Simulation summary

According to r²SCAN, an Al_Mo^{0} center in Al10MoNb [#148] (supercell size: 48 atoms) has a density of electronic states g(E) within roughly 0.4 eV on either side of the Fermi level of 0.250 states/eV per atom. At the PBEsol level, CoNbRuTi [#74] shows a density of electronic states g(E) within roughly 0.4 eV on either side of the Fermi level of 0.844 states/eV per atom, a DOS spin polarization near E_F of 15.98 %, a largest single-site spin moment (m_max) of 1.237 Bohr magnetons and an E_mix (ref. TiNbRu2 and TiNbCo2, both P4/mmm) of 4.137 meV/atom. According to WC, a neutral Ti-on-Ag antisite in Sc2AgTiN4 [P-6m2] (32-atom cell) has a density of electronic states g(E) within roughly 0.4 eV on either side of the Fermi level of 0.165 states/eV per atom. According to r²SCAN+rVV10, C2Hf3N2Zr [#25] has a density of electronic states g(E) within roughly 0.4 eV on either side of the Fermi level of 0.195 states/eV per atom. At the optB88-vdW level, a V_Si^{0} center (site 4 of 7) in GeSi7Ta2W2 [#44] (supercell size: 24 atoms) shows a density of electronic states g(E) within roughly 0.4 eV on either side of the Fermi level of 0.382 states/eV per atom. At the PBEsol level, GaVC2 [P3m1] shows a density of electronic states g(E) within roughly 0.4 eV on either side of the Fermi level of 0.379 states/eV per atom. According to PBEsol, Al12NbTa2W [#47] has a density of electronic states g(E) within roughly 0.4 eV on either side of the Fermi level of 0.243 states/eV per atom. According to PBE, a Co_Fe^{0} center (site 3 of 4) in Co6Fe7Ni [#10] (supercell size: 28 atoms) has a density of electronic states g(E) within roughly 0.4 eV on either side of the Fermi level of 0.817 states/eV per atom, a DOS spin polarization near E_F of -61.59 %, a net spin magnetic moment per cell of 60.43 Bohr magnetons and a largest single-site spin moment (m_max) of 2.825 Bohr magnetons. According to PBE, C2Hf5N3 [#12] has a density of electronic states g(E) within roughly 0.4 eV on either side of the Fermi level of 0.243 states/eV per atom. At the PBEsol level, a Zn_Ni center in CoNi2Si6 [#164] (1 in every 8 substituted) shows a density of electronic states g(E) within roughly 0.4 eV on either side of the Fermi level of 0.262 states/eV per atom. At the PW91 level, Cu3Ge [#187] shows a density of electronic states g(E) within roughly 0.4 eV on either side of the Fermi level of 0.327 states/eV per atom. At the PBEsol level, a C_N center in MoNTa [#129] (1 in every 8 substituted) shows a density of electronic states g(E) within roughly 0.4 eV on either side of the Fermi level of 0.276 states/eV per atom. At the PBEsol level, a neutral Mo vacancy (site 3 of 4) in TiMo2SiC4 [P3m1] (48-atom cell) shows a density of electronic states g(E) within roughly 0.4 eV on either side of the Fermi level of 0.351 states/eV per atom. According to WC, Si2V [#151] has a density of electronic states g(E) within roughly 0.4 eV on either side of the Fermi level of 0.462 states/eV per atom. At the GFN1-xTB (tight binding) level, a Sb_Si center (next to 3 C and 1 Si) in C2Ge3Si3 [#160] (1 in every 12 substituted) shows a density of electronic states g(E) within roughly 0.4 eV on either side of the Fermi level of 0.116 states/eV per atom. According to PBE, an In_Bi center in BiLi2Mg [#123] (1 in every 8 substituted) (remark: doubtful) has a density of electronic states g(E) within roughly 0.4 eV on either side of the Fermi level of 0.309 states/eV per atom.